Calculated properties

hydroxylated α-cristobalite SiO2(101) (single silanols, 4.9 OH/nm²), band of the bend of OH bonded to Si (mixed with the Si-O stretch of OH bonded to Si; motion of the slab's own bonds; the lower in wavenumber of 2 such; one mode per cell) at the reacting site before the step O-SiMe3* + AlMe3 → O-AlMe2* + SiMe4 (earlier: SiMe3(NMe2) binds at O-H and loses NMe2 as HNMe2), A_cell = 1.6 nm² by DFT (PBEsol) (remark: not checked against measurements) -> infrared intensity per cell for polarization perpendicular to the surface 6.7 km/mol
monoclinic ZrO2 [P21/c], As on O's site, on the O site with 3 Zr neighbours at a mean 2.09 Å, net spin 0 μB at charge +3 and 1 μB at charge +2, in a metastable form at charge +3 by r2SCAN meta-GGA (remark: it has rearranged away from the named sites; one charge is never the lowest (negative U); the host also self-traps holes; such barriers missed their lab check, and real ones can be far lower) -> classical hole trapping barrier from configuration-coordinate potential energy curves, defect charge +2 before capture 0.26 eV, ΔEb for h⁺ capture (Marcus), initial charge state +2 0.08 eV
amorphous In-Ga-Zn-O (In:Ga:Zn = 2:1:3), In atom (bonded to 6 O at 2.10 to 2.30 Å), defect-free, melt-quenched sample 5 by HSE06 on r2SCAN geometries (remark: such values missed their lab check, which had only other elements; a learned potential made the glass) -> C_Q(¹¹⁵In) -189 MHz
monoclinic HfO2 [P21/c], Ba on Hf's site next to Sr on Hf's site, in its lowest form at each charge by r2SCAN meta-GGA (remark: not checked against measurements) -> algebraically smallest eigenvalue of Pij, the elastic dipole tensor, in the -2 charge state with EF at the valence-band edge (positive if the crystal expands) 25.2 eV, second-largest principal value of the elastic dipole tensor Pij at q = -2 with the Fermi level at the valence band edge (positive sign for expansion) 36.2 eV, most positive principal value of the elastic dipole tensor for charge state -2, Fermi level pinned at the VBM (positive for an expansive defect) 58.1 eV
Ge dangling bond back-bonded to three Ge atoms near the HfO2/Ge(001) interface, 0.7 Å into the Ge from interface 2, the lower (001) face of Ge against HfO2, total charge 0, reaction: Ge-H + H2O → Ge-OH + H2 by r2SCAN+rVV10 (remark: one path at one site in one model; may include a change elsewhere in the stack; not checked against measurements) -> barrier for the forward reaction 1.38 eV, reverse barrier 1.64 eV, reaction energy (negative = exothermic) -0.26 eV
amorphous In-Ga-Zn-O (In:Ga:Zn = 1:3:6), metal with a share of the trapped electrons at an O vacancy (charge 0) by r2SCAN ΔSCF (remark: not checked against measurements; a learned potential made the glass; some sites may ionize in a larger cell; some sites include a lasting rearrangement of the glass) -> avg. ΔBE(Ga 2p) (31 Ga sites, vs. mean Ga BE of the defect-free film) -0.33 eV, lowest Ga 2p binding energy shift among 31 Ga sites with respect to the Ga average in the defect-free film -0.91 eV, Ga 2p BE shift vs. the defect-free film's Ga mean (highest of 31 sites occupied by Ga) 0.69 eV, 1σ scatter in ΔEB(Ga 2p) over 31 sites where the atom is Ga 0.34 eV, avg. ΔBE(Zn 2p) (24 Zn sites, vs. mean Zn BE of the defect-free film) 0.07 eV, lowest Zn 2p binding energy shift among 24 Zn sites with respect to the Zn average in the defect-free film -0.51 eV
reaction Mo(Cp)* → Mo* + (Cp)* on Mo/Si-terminated tetragonal MoSi2(110) by harmonic transition-state theory on r2SCAN+rVV10//rev-vdW-DF2 (remark: the same calculation in rev-vdW-DF2 missed its lab check on barriers; DFT didn't follow the whole path) -> log10 of the rate constant of the forward reaction in s⁻¹ at 200 °C -12.1, log10 of the rate constant of the forward reaction in s⁻¹ at 300 °C -8.0, log10 of the rate constant of the forward reaction in s⁻¹ at 400 °C -5.1, 300 °C reverse rate constant per site at unit coverages, log10(k/s⁻¹) 10.3
gaseous Pd(O2CH)2, name: bis(formato)palladium by binary-encounter-Bethe (BEB) theory on G0W0 levels//ωB97X-D3(BJ) (remark: not checked against measurements) -> electron-impact TICS at 100 eV 15.8 Å², electron-impact TICS at 200 eV 13.6 Å², electron-impact TICS at 500 eV 8.54 Å², electron-impact TICS at 1000 eV 5.33 Å²
hexagonal GaN, P_{N}-Ga_{i} pair, spin magnetic moments of 0 and 1 μB in charge states +3 and +2, respectively, metastable in charge state +3 by HISS (remark: one charge is never the lowest (negative U); such barriers missed their lab check, and real ones can be far lower) -> electron capture barrier Eb (classical, CCD, initial charge state q = +3) 0.89 eV, Marcus activation energy for electron capture by the defect in charge state +3 0.26 eV, classical hole trapping barrier from configuration-coordinate potential energy curves, defect charge +2 before capture 0.69 eV, ΔEb for h⁺ capture (Marcus), initial charge state +2 0.47 eV
bilayer model 2 of a-SiO2 on top of a-InGaZnO4, Si atom (bonded to 3 O at 1.59 Å and 1 H at 1.64 Å; bonded to the added H; 5.7 Å into the amorphous SiO2 from the interface) at an O vacancy with added H (charge +1; 5.7 Å into the amorphous SiO2 from the interface) in a stack by r2SCAN ΔSCF on HSE06 geometries (remark: atoms' shifts narrowly missed their lab check; one small model of the interface; a final state kept from drawing electrons into an empty level; the frozen core made Si's shifts 12% too large in test molecules) -> Si 2p binding energy shift relative to the average inside the defect-free amorphous SiO2 1.77 eV
α-Al2O3, Bi on Al's site, net spin 1 μB at charge +1 and 0 μB at charge 0 by r2SCAN meta-GGA (remark: such barriers missed their lab check, and real ones can be far lower) -> classical hole trapping barrier from configuration-coordinate potential energy curves, defect charge 0 before capture 0.30 eV, ΔEb for h⁺ capture (Marcus), initial charge state 0 0.21 eV
a-InGaO (In:Ga = 1:2), O atom (bonded to 1 In and 2 Ga at 1.89 to 2.11 Å) (the lower in coupling of 2 such), defect-free, melt-quenched sample 5 by HSE06 on r2SCAN geometries (remark: such values missed their lab check; a learned potential made the glass) -> ¹⁷O quadrupolar coupling constant C_Q 3.72 MHz